| Formula | Symmetry | System | Method | Result |
|---|---|---|---|---|
| tetragonal Ti2AgAl8 | No. 123 | - | vdW-DF3-opt2 | density of states within about 0.4 eV of the Fermi level 0.412 states/eV per atom |
| orthorhombic Sc2HfC2 | No. 71 | - | r²SCAN+SOC | density of states within about 0.4 eV of the Fermi level 0.343 states/eV per atom |
| rhombohedral Y6BiO12 | No. 148 | -2.4% uniaxial strain along [0001], other dimensions held | r²SCAN+SOC | density of states within about 0.4 eV of the Fermi level 0.552 states/eV per atom; energy relative to the unstrained cell 6.777 meV/atom; uniaxial stress, positive in tension -6.662 GPa |
| CdTiRuIr | Imm2 | - | HSE06 hybrid DFT | density of states within about 0.4 eV of the Fermi level 0.555 states/eV per atom |
| tetragonal Ti3Te2 | No. 139 | - | BEEF-vdW | density of states within about 0.4 eV of the Fermi level 0.925 states/eV per atom |
| tetragonal ZrTaC2 | No. 99 | - | GGA-PBEsol | density of states within about 0.4 eV of the Fermi level 0.275 states/eV per atom |
| tetragonal Co2ZrGe2 | No. 139 | - | HSE06 hybrid DFT | density of states within about 0.4 eV of the Fermi level 0.340 states/eV per atom |
| rhombohedral PdAl | No. 166 | - | LDA (VWN) | density of states within about 0.4 eV of the Fermi level 0.325 states/eV per atom |
| NbCuNi6 | Cmmm | - | GGA-PBEsol | density of states within about 0.4 eV of the Fermi level 1.225 states/eV per atom; shear modulus (Hill average) 81.55 GPa; Young's modulus (Hill average) 217.9 GPa; highest zone-centre vibration of the computed cell 278.9 cm⁻¹; energy of mixing from NbNi3 and CuNi3 in the I4/mmm structure 43.29 meV/atom; Poisson's ratio (Hill average) 0.336 |
| monoclinic ZnCuIr4Sn4 | No. 12 | - | r2SCAN meta-GGA | density of states within about 0.4 eV of the Fermi level 0.424 states/eV per atom; highest zone-centre vibration of the computed cell 210.2 cm⁻¹; energy of mixing from ZnIr2Sn2 and CuIr2Sn2 in the P-3m1 structure -1.846 meV/atom |
| Y6C3Se2S | C2/m | at 3 GPa | vdW-DF3-opt1 | density of states within about 0.4 eV of the Fermi level 0.151 states/eV per atom |
| monoclinic Au2SnSb2 | No. 12 | - | GGA-PBEsol | density of states within about 0.4 eV of the Fermi level 0.476 states/eV per atom |
| trigonal Al5InAs6 | No. 162 | -3% uniaxial strain along [1-100] | HSE06 hybrid DFT | density of states within about 0.4 eV of the Fermi level 0.224 states/eV per atom; energy relative to the unstrained cell 5.691 meV/atom; uniaxial stress, positive in tension -3.050 GPa |
| tetragonal Y4Co4Si3Ge | No. 107 | - | r2SCAN meta-GGA | density of states within about 0.4 eV of the Fermi level 0.694 states/eV per atom; highest zone-centre vibration of the computed cell 372.4 cm⁻¹ |
| ZrRuSb | F-43m | - | LDA (VWN) | density of states within about 0.4 eV of the Fermi level 1.111 states/eV per atom |
| tetragonal Sc6CoIr3Sn2 | No. 107 | - | GGA-PBEsol | density of states within about 0.4 eV of the Fermi level 0.499 states/eV per atom; spin polarisation near the Fermi level 4.87 %; shear modulus (Hill average) 49.79 GPa; Young's modulus (Hill average) 129.5 GPa; highest zone-centre vibration of the computed cell 311.1 cm⁻¹; largest spin moment on one atom 0.469 μB |
| tetragonal PdCd2 | No. 140 | - | GGA-PBEsol | density of states within about 0.4 eV of the Fermi level 0.301 states/eV per atom; shear modulus (Hill average) 18.77 GPa; Young's modulus (Hill average) 51.57 GPa; elastic constant C11 84.48 GPa; elastic constant C12 79.63 GPa; elastic constant C13 43.40 GPa |
| monoclinic Cd3Au3Ag2 | No. 12 | - | DFT-LDA | density of states within about 0.4 eV of the Fermi level 0.278 states/eV per atom |
| 4Ha-TaSe2 | - | -3% biaxial strain in the (0001) plane, other dimensions held | HISS+SOC | density of states within about 0.4 eV of the Fermi level 0.440 states/eV per atom |
| rhombohedral TiO3 | No. 167 | on the lattice of IrO3 | GGA-PBEsol | density of states within about 0.4 eV of the Fermi level 0.577 states/eV per atom; spin polarisation near the Fermi level -96.63 %; largest spin moment on one atom 0.662 μB |
| monoclinic MgMoSe4 | No. 15 | - | r²SCAN+rVV10 | density of states within about 0.4 eV of the Fermi level 0.336 states/eV per atom; highest zone-centre vibration of the computed cell 332.9 cm⁻¹ |
| monoclinic Mg2Zn4SbAs3 | No. 8 | - | DFT-LDA | density of states within about 0.4 eV of the Fermi level 0.128 states/eV per atom |
| TaNbCr4 | I-4m2 | - | MS-PBEl | density of states within about 0.4 eV of the Fermi level 0.997 states/eV per atom; energy of mixing from TaCr2 and NbCr2 in the Fd-3m structure -0.254 meV/atom |
| monoclinic Cd5NiO6 | No. 12 | - | PBEsol+SOC | density of states within about 0.4 eV of the Fermi level 0.401 states/eV per atom; largest spin moment on one atom 1.504 μB; largest orbital moment on one atom, in size 0.157 μB |